Compound, Case, Method, Closest Au-Mo separation at the solute atom [Å], Q_Bader(Au solute) [e], Volume of the Voronoi polyhedron around the Au solute [Å3]
Au impurity at the bcc Mo Σ7 (321)[-111] symmetric tilt GB, "most stable site, solute coverage of 1 atom per 0.93 nm²", r²SCAN, 2.60, -1.26, 16.1